At the DFT (r2SCAN) level, IrLaP [P6_3/mmc] shows a formation energy per atom of -1.30 eV/atom.
According to hybrid DFT (HSE06), BCu2InSe2Te2 [P1] has a formation energy per atom of -0.27 eV/atom.
According to DFT (r2SCAN), AuBa2CaSr [P4/mmm] has a formation energy per atom of -0.34 eV/atom.
According to DFT (r2SCAN), MgZn2SSe2 [Cm] has a formation energy per atom of -1.09 eV/atom.
According to rev-vdW-DF2, Al2As3In3P2 [R3m] (remark: doubtful: it includes the strain energy of another functional's geometry) has a formation energy per atom of -0.30 eV/atom.
According to rMS-RPBEl, AgAsSr2 [R-3m] has a formation energy per atom of -0.69 eV/atom.
According to DFT (LDA), PdCu4In [F-43m] has a formation energy per atom of -0.10 eV/atom.
At the DFT (r2SCAN) level, MoSbF6 [R-3] shows a formation energy per atom of -2.44 eV/atom.
At the DFT (r2SCAN) level, GaAlN2 [C2/m] shows a formation energy per atom of -0.98 eV/atom.
According to DFT (r2SCAN), Ag2Ge3La2Mg2Si [C2] has a formation energy per atom of -0.56 eV/atom.
At the rMS-RPBEl level, FrLiS [Cmcm] shows a formation energy per atom of -1.02 eV/atom.
According to DFT-PBEsol, AgCd3Nb3Ta3 [Amm2] has a formation energy per atom of 0.12 eV/atom.
At the DFT (r2SCAN) level, Al2AuCuTe4 [I-42m] shows a formation energy per atom of -0.37 eV/atom.
At the DFT-PBEsol level, As5GaSb4 [Cm] shows a formation energy per atom of 0.07 eV/atom.
At the PET-OMat-S (machine-learned potential) level, InAl3BAs5 [R3m] shows a formation energy per atom of -0.17 eV/atom.
At the PET-OMAD-S+D3(BJ) (machine-learned potential) level, Sn4ZrS4Se6 [P3m1] shows a formation energy per atom of -0.65 eV/atom.